DFT results

An iridium-on-hafnium substitution in monoclinic HfO2 (space group No. 14) (charge -2, spin 1/2, about C1 symmetry, nucleus: Ir with 4 O at 1.93 to 2.08 Å and 1 Hf at 2.85 Å, part of the defect and with the most spin) was studied in PBEsol on HSE06 geometries (remark: this charge is never the stable one), where its integrated spin magnetization in the atom's Voronoi volume equals 0.758 electrons. Within DD-PBE0 on HSE06 geometries, the gallium-sulfur pair (Ga(Si)–S(Si)) in Si (charge 0, spin 1/2, about C3v symmetry, nucleus: Si with 4 Si at 2.35 to 2.36 Å, 3.86 Å from the atom with the most spin, mean of 3 alike) (remark: probably depends on the cell's size) is found to have an integrated spin magnetization in the atom's Voronoi volume of 0.008 electrons.